* K15Sc7Ir8O30 (C2/m, monoclinic), gap: HSE06, wavelength: 589, thickness: 500: r2SCAN with independent particles and HSE06's gap, where absorption reaches 1 per μm (remark: 0.40 eV above the gap) absorption onset (α = 1 μm⁻¹) 3.80 eV